First-principles data

Formula, Case, Functional, Remark, Result
"amorphous SiOCN (hydrogen content 11 at.%, cell composition Si40O40N18C10H14)", "one Kr atom, lowest-energy site in one cell, centered 2.85 Å from the nearest atom of the pristine glass, shortest contact Kr–H 2.85 Å", PBE0-D3(BJ) on r2SCAN+rVV10 geometries, not checked against measurements; the glass is a bond-switching model, "solution energy (relative to the free gas, negative if bound) -0.27 eV"
beta-N4Si3, "N-on-Si antisite (N_Si), overall spin moment 1 μB when the defect charge is -2, 0 μB when it is -3", r2SCAN + one-dimensional multiphonon theory with HSE06 coupling, "the carrier changes its orbital on the way; from an extrapolated curve; other routes probably dominate; depends on where the coupling is taken; such values missed their lab check badly, and real capture can be far faster", "hole capture cross-section σ_p at room temperature via direct multiphonon emission, defect charge q = -3 before capture 6e-15 cm²"
formation of Mo(NH)Cl3* and Cl* from Mo(NH)Cl4* on the Mo/N-terminated β-Mo2N(001) slab, -, harmonic transition-state theory on r2SCAN+rVV10//rev-vdW-DF2, the same calculation in rev-vdW-DF2 missed its lab check on barriers, log10 of the forward rate constant in s⁻¹ at 200 °C 10.8; log10 of the forward rate constant in s⁻¹ at 300 °C 11.2; log10 of the forward rate constant in s⁻¹ at 400 °C 11.5
a-SiO2 with 4.1 surface OH sites per nm², "band of the C-H stretch of CH bonded to two C (5 modes per cell) at the reacting site after the step O-H* + SiPh(OMe)3 → O-SiPh(OMe)2* + MeOH, 1.5 nm² supercell", GGA-PBEsol, "such values missed their lab check in r2SCAN+rVV10; one small patch, and a learned potential made the glass; the product may have lower forms", intensity-weighted mean harmonic frequency 3091 1/cm